DFT results

PBE+D3(BJ) run on W2S3Te (R3m), Ga substituting for W (next to 3 S and 3 Te), 1 in 8 finished: cell parameter a = 3.238 Å, c lattice constant = 37.89 Å, average bond length at the dopant site (6 nearest neighbors) = 2.583 Å, relative change in volume per atom = 1.994 %
GGA-PBE run on Zn4Pb3GeO8, two-dimensional (2D) nanosheet (remark: doubtful) finished: ionization potential (IP) = 4.1 eV
GGA-PBE run on TaWGe2Si2 (C2/m) finished: minimum nearest-neighbour distance = 2.704 Å
PBE+D3(BJ) run on CuI (P3m1), sheet, 2 layers finished: directionally averaged hole effective mass (harmonic mean) = 0.520 m_0
SevenNet-l3i5 (machine-learned potential) run on Bi5SbNi6 (R32) finished: Voigt–Reuss–Hill shear modulus = 34.70 GPa, E_VRH = 92.38 GPa, largest normal-mode wavenumber at the simulation cell's Brillouin-zone center = 205.1 cm^-1, energy of mixing ΔE_mix (reference states: BiNi and SbNi, both in space group P63/mmc) = 0.300 meV/atom
DFT-LDA run on MnS2 (0 0 1) surface (Pa-3), 5.5 Å film (remark: doubtful: it includes the strain energy of another functional's geometry) finished: surface energy = 1.3 J/m^2
r²SCAN run on Hf3TaSi8 (C222), neutral Hf-site vacancy (V_Hf) (next to 2 Hf, 10 Si and 2 Ta), 24-atom cell finished: average nearest-neighbor outward relaxation at the defect site = -0.036 Å, largest displacement of a host atom = 0.235 Å
DFT-LDA run on TiNbB4 (P-3m1) finished: electronic density of states near the Fermi level (within about 0.4 eV) = 0.260 states/eV per atom